DFT results

When SiH4 on free-standing monolayer MoS2 with 1/16 of the top-layer S atoms removed (coverage 0.72 per nm², intact) is calculated with r2SCAN+rVV10, the shortest adsorbate-surface Si(ads)···S(surf) contact (non-bonded) is 3.45 angstrom and the largest Si-H bond length change, adsorbed minus free molecule is 0.002 angstrom.